Compound; Symmetry; System; Theory; Remark; r_min(N–Te), charge state q = -1 [Å]
Bi₃SbTe₆; No. 166; N interstitial, ordered alloy; DD-RSH-CAM; this charge state isn't settled; 2.05